Compound; System; Theory; Shortest Al–Ru bond length [Å]; max. Al-Ru bond distance [Å]; d_min(Al–Al) [Å]; Length of the longest aluminum–aluminum bond [Å]; Length of the Al-S bond to the adsorbed species [Å]
clean RuAl(110); "surface Al atom (bonded to 6 Ru and 3 Al, and to S of the adsorbate; level with the adsorbate-free surface's top heavy atom) beside adsorbed atomic S, adsorbed at an areal density of 1.00/nm²"; r2SCAN+rVV10; 2.54; 2.69; 2.91; 3.00; 2.40